Li2HgSiSe2Te2 (Fmm2), +3.6% shear strain between [010] and [100] by r²SCAN -> calculated lowest direct bandgap 0.866 eV
Ni4AlCa (No. 216), with the lattice vectors of CaMgNi4 by r²SCAN -> average nearest-neighbor distance 2.573 Å, mean distance d_avg of the 16 nearest atoms from the Al site 2.906 Å
In3ZnBa (No. 107) by PET-OMat-S (machine-learned potential) (remark: without LO-TO splitting) -> maximum zone-center phonon frequency (no LO-TO splitting) 152 cm^-1
thortveitite-type Y2Si2O7, +2% biaxial strain in (001), no Poisson relaxation by HSE06 -> calculated lowest direct bandgap 6.363 eV